Calculated properties

Calculations on Pd4Ag2Au (C2) with r²SCAN yield a mean Au–neighbor distance (12 nearest neighbors) of 2.828 Å and a mean Ag–neighbor distance (12 nearest neighbors) of 2.827 Å.
Calculations on ordered AgTe0.5S0.5 (Cmc2_1, no. 36) with SG4 yield a mean density of states in a window of roughly ±0.2 eV centred on EF of 0.144 states/eV per atom.
With LDA, we obtain for AlCu2(001) surface (Cmcm, no. 63) (t_film = 10.6 Å) a work function Φ of 4.92 eV.
With PBEsol, we obtain for Er(Sr) in infinite-layer CuO2Sr (sublattice concentration 1/8) (remark: doubtful) a ΔE_sub of -2.19 eV.
Calculations on Te(Zn) in wurtzite-derived zinc silicon nitride (sublattice concentration 1/8) with r2SCAN+rVV10 yield a calculated largest Eg near the Fermi energy of 1.559 eV and a calculated E_gap (HOMO-LUMO) of 1.559 eV.
With r²SCAN, we obtain for P(N) in BHf4N2 (Cmcm, no. 63) (sublattice concentration 1/12) a cell parameter a of 3.293 Å, a lattice constant b of 10.64 Å, a c-axis lattice parameter of 11.14 Å, an avg. dopant–NN distance (6 neighbors) of 2.433 Å and a relative change in volume per atom of 2.518 %.
Calculations on the (110) surface of CrFeSb4 (P2/m) (5.5 Å film) with PBEsol+SOC yield a mean density of states in a window of roughly ±0.2 eV centred on EF of 0.714 states/eV per atom, a maximum atom-resolved spin moment of 2.085 μB and a maximum on-site orbital magnetic moment (absolute value) of 0.093 μB.
With PBEsol+D3, we obtain for ordered Li4OBr1.5Cl0.5 (Amm2, no. 38) an atomic volume of 14.0 Å3/atom.
With MACE-MPA-0 (machine-learned potential), we obtain for Cd(In) in In2OSc6 (Fm-3m, no. 225) (sublattice concentration 1/8) a ΔE_sub of 0.53 eV.
With MACE-MPA-0 (machine-learned potential), we obtain for FeNiPt (Cmcm, no. 63) an atomic volume of 13.1 Å3/atom.
With r2SCAN+rVV10, we obtain for AsCuSe2 (Pnma, no. 62) a harmonic average of the effective mass of holes over crystal directions of 0.303 m₀.
With r²SCAN, we obtain for ordered SnS0.2Se0.8 (C2/m, no. 12) a minimum nearest-neighbour distance of 2.935 Å.
With r²SCAN, we obtain for BrCl2RbSr(101) surface (P4/mbm, no. 127) (t_film = 7.0 Å) (remark: doubtful: the cells may differ in a second way, such as a distortion that only some of them made, so their differences needn't come from the stated change) a conduction band minimum below the vacuum level of 1.19 eV.
Calculations on ordered In0.75Ga0.25As0.5Sb0.5(100) surface (C2/m, no. 12) (t_film = 20.1 Å) with LDA yield a calculated VBM–CBM gap of 0.00 eV.
Calculations on scandium(III) telluride(010) surface (C2/m, no. 12) (t_film = 12.2 Å) with LDA yield a calculated VBM–CBM gap of 0.57 eV.
With PBEsol, we obtain for Sc(Ba) in Ba3O9W2 (R-3c, no. 167) (sublattice concentration 1/6) a total magnetization of the cell of 1 μB and a maximum atom-resolved spin moment of 0.132 μB.